Calculated properties

At the TASK level, interstitial H near the interface of amorphous Al2O3 on monolayer MoS2 (2.4 Å into the amorphous Al2O3 from interface 1, bonded to 1 O at charge +1, bonded to 1 H at charge -1) (remark: one site in one model; one charge is only metastable; its depth differs with its charge; the same calculation in HSE06 missed its lab check) shows an Et − EV (+1/0, ML MoS2) of 4.39 eV.
According to r2SCAN+rVV10, an O vacancy with 2 La in place of 2 Hf beside it near the interface of amorphous HfO2 on monolayer MoS2 (1.1 Å into the amorphous HfO2 from interface 1) (remark: one site in one model; the defect moves or rebonds away from this site; a nearby site is lower; a lower state of another sort isn't counted; includes a wider rearrangement of the stack; the same calculation in HSE06 missed its lab check) has an Et − EV (+1/0, ML MoS2) of 0.26 eV.
According to TASK, an O vacancy near the interface between amorphous SiO2 and monolayer MoS2, SiO2 on top (6.1 Å into the amorphous SiO2 from interface 1, at a site bonded to 2 Si) (remark: one site in one model; the same calculation in HSE06 missed its lab check) has an Et − EV (+2/0, ML MoS2) of 0.21 eV.
According to HSE06+D3(BJ), V_S+H near the h-BN/1L-MoS2 interface (1.5 Å into the monolayer MoS2 from interface 1) (remark: one site in one model; includes a wider rearrangement of the stack; this method missed its lab check) has an Et − EV (+1/0, ML MoS2) of 0.75 eV and an Et − EV (0/-1, ML MoS2) of 1.41 eV.